Calculated properties

When C22H40N4 [P-1, triclinic] is calculated with r2SCAN+rVV10, the C 2p electron count per atom (filled states) is 2.9, the normalized first moment of the occupied C 2p projected density of states about the VBM is -5.26 eV, the H 1s electron count per atom (filled states) is 0.7, the normalized first moment of the occupied H 1s projected density of states about the VBM is -5.50 eV, the N 2p electron count per atom (filled states) is 3.6 and the normalized first moment of the occupied N 2p projected density of states about the VBM is -4.48 eV.
We ran r2SCAN+rVV10 on BiMnSe3 [P21/m, monoclinic] and found that its Bi 6s electron count per atom (filled states) is 2.0, its occupied Bi 6s band centre relative to EF is -10.79 eV, its Bi 6p electron count per atom (filled states) is 2.3, its Mn 3d electron count per atom (filled states) is 5.3, its occupied Mn 3d band centre relative to EF is -3.54 eV and its Se 4p electron count per atom (filled states) is 4.6.
We ran r2SCAN+rVV10 on CeAuSb2 [P4/nmm, tetragonal] and found that its Ce 5d electron count per atom (filled states) is 2.3, its occupied Ce 5d band centre relative to EF is -2.92 eV, its Ce 4f electron count per atom (filled states) is 1.2, its occupied Ce 4f band centre relative to EF is -0.47 eV, its Au 5d electron count per atom (filled states) is 9.7 and its occupied Au 5d band centre relative to EF is -4.87 eV.
We ran r2SCAN+rVV10 on La8As3P4 [C2/m, monoclinic] and found that its La 5d electron count per atom (filled states) is 2.0, its La 4f electron count per atom (filled states) is 0.2, its occupied La 4f band centre relative to EF is -1.92 eV, its As 4s electron count per atom (filled states) is 1.5, its occupied As 4s band centre relative to EF is -10.19 eV and its As 4p electron count per atom (filled states) is 3.8.